1. RbMnGaF₆ (space group P312): r²SCAN density 3.54 g/cm^3, ΔE vs. competing phases 11 meV/atom, E_coh 4.31 eV/atom
2. copper germanate (space group P2₁/c): r²SCAN+U+rVV10 density 6.03 g/cm^3, ΔE vs. competing phases 66 meV/atom [measured: CuGeO3 (Pmma): density = 5.11 g/cm³]
3. K2NiF4-type Pr₂NiO₄: r²SCAN+U density 7.28 g/cm^3, ΔE vs. competing phases 22 meV/atom
4. HfTi₂N₂ (space group C2/m): r²SCAN density 8.20 g/cm^3, ΔE vs. competing phases 95 meV/atom, E_coh 6.64 eV/atom, DOS(EF) 0.43 per eV per atom
5. InGaSe2 (space group P3m1): rev-vdW-DF2 density 4.65 g/cm^3, ΔE vs. competing phases 127 meV/atom
6. stannite Cu2HgSiTe4 (space group I-42m): r²SCAN+rVV10 density 6.53 g/cm^3, ΔE vs. competing phases 0 meV/atom, E_coh 3.11 eV/atom [measured: density = 6.551 g/cm³ (stannite, 300 K, X-ray)]
7. Ti₄VSi₃ (space group I4/mcm): r²SCAN density 4.63 g/cm^3, ΔE vs. competing phases 20 meV/atom, E_coh 5.46 eV/atom, DOS(EF) 0.66 per eV per atom
8. PbSi₅₃ (space group F4̄3m): r²SCANh density 2.56 g/cm^3, ΔE vs. competing phases 26 meV/atom
9. Cu₂CdSiTe₄ (space group Pmn2₁): r²SCAN+rVV10 density 5.86 g/cm^3, ΔE vs. competing phases 11 meV/atom, E_coh 3.26 eV/atom [measured: Cu2CdSiTe4 (tetragonal, I-42m): density = 5.8811 g/cm³ (calculated from X-ray cell)]
10. Na₆SrBr₈ (space group Fm3̄m): r²SCAN+rVV10 density 3.42 g/cm^3, ΔE vs. competing phases 24 meV/atom, E_coh 3.27 eV/atom
11. BaLaCuTe₃ (space group Pnma): r²SCAN+rVV10 density 6.03 g/cm^3, ΔE vs. competing phases -2 meV/atom, E_coh 4.54 eV/atom
12. nickel tantalate (space group P4₂/mnm): r²SCAN+U density 8.41 g/cm^3, ΔE vs. competing phases -35 meV/atom
13. MnSn (space group P6/mmm): r²SCAN density 7.18 g/cm^3, ΔE vs. competing phases 10 meV/atom, E_coh 3.29 eV/atom, DOS(EF) 0.41 per eV per atom
14. WC-type hafnium monosulfide: r²SCAN+rVV10 density 10.30 g/cm^3, E_coh 6.62 eV/atom, DOS(EF) 0.056 per eV per atom
15. MgNb5B2 (space group I4/mcm): r²SCAN density 7.01 g/cm^3, E_coh 5.96 eV/atom, DOS(EF) 0.658 per eV per atom
16. 1T-zirconium ditelluride (space group P3̄m1): optB86b-vdW density 6.45 g/cm^3, ΔE vs. competing phases -51 meV/atom, DOS(EF) 0.32 per eV per atom [measured: density = 6.38 g/cm³]
17. MgTiN₂ (space group P6₃/mmc): r²SCAN density 4.25 g/cm^3, ΔE vs. competing phases 198 meV/atom, E_coh 5.36 eV/atom
18. CuAu2 (space group I4/mmm): r²SCAN density 16.27 g/cm^3, ΔE vs. competing phases -5 meV/atom, E_coh 3.63 eV/atom, DOS(EF) 0.28 per eV per atom
19. SrTa₁₁Si₂₄ (space group C2): r²SCAN density 8.53 g/cm^3, ΔE vs. competing phases 141 meV/atom, E_coh 5.91 eV/atom, DOS(EF) 0.25 per eV per atom
20. Hf3Ta2Ge3C (space group P63/mcm): r²SCAN density 12.95 g/cm^3, ΔE vs. competing phases -60 meV/atom, E_coh 6.82 eV/atom, DOS(EF) 0.12 per eV per atom
21. rubidium metatitanate (space group Cmce): r²SCAN+rVV10 density 3.80 g/cm^3, ΔE vs. competing phases 24 meV/atom, E_coh 5.18 eV/atom
22. In₂GeTe (space group I4̄2d): r²SCAN density 5.45 g/cm^3, ΔE vs. competing phases -12 meV/atom, E_coh 2.98 eV/atom
23. Ti₃VO (space group Pm3̄m), NM calculation: r²SCAN density 5.12 g/cm^3, E_coh 5.44 eV/atom, DOS(EF) 0.537 per eV per atom
24. δ-AuSn (space group P6₃/mmc): r²SCAN+rVV10 density 11.59 g/cm^3, ΔE vs. competing phases -32 meV/atom, E_coh 3.78 eV/atom, DOS(EF) 0.32 per eV per atom [measured: density = 11.833 g/cm³ (287.8 K, specific gravity of alloy at this composition)]
25. Ti6CO2 (space group P-31m): r²SCAN density 4.92 g/cm^3, E_coh 6.18 eV/atom, DOS(EF) 0.621 per eV per atom
26. ZrO2 (space group P42/nmc): r²SCAN+rVV10 density 6.09 g/cm^3, E_coh 7.67 eV/atom [measured: density = 6.09 g/cm³ (tetragonal, ceramic, Y2O3-stabilised); ZrO2 (P21/c): cohesive energy = 7.59 eV per atom (atomization enthalpy at 298 K, from measured heats, thermochemical cycle)]
27. Mg3HgTe4 (space group I-42m): r²SCAN density 4.76 g/cm^3, ΔE vs. competing phases 10 meV/atom, E_coh 2.67 eV/atom
28. Mg(BF₄)F (space group C2/c): r²SCAN density 2.66 g/cm^3, ΔE vs. competing phases 16 meV/atom, E_coh 5.15 eV/atom
29. LiNd₄Se₅ (space group I4/m): r²SCAN density 6.27 g/cm^3, ΔE vs. competing phases 1 meV/atom, DOS(EF) 0.33 per eV per atom
30. Hf₅CuPb₃ (space group P6₃/mcm): r²SCAN density 13.77 g/cm^3, ΔE vs. competing phases -13 meV/atom, E_coh 5.08 eV/atom, DOS(EF) 0.68 per eV per atom
31. Ba₂MnZn₂As₂O₂ (space group I4/mmm): r²SCAN density 6.13 g/cm^3, ΔE vs. competing phases 6 meV/atom, E_coh 3.96 eV/atom, DOS(EF) 0.05 per eV per atom
32. Lu₃GeSe₂ (space group Immm): r²SCAN+rVV10 density 9.29 g/cm^3, ΔE vs. competing phases -24 meV/atom, E_coh 5.55 eV/atom, DOS(EF) 0.24 per eV per atom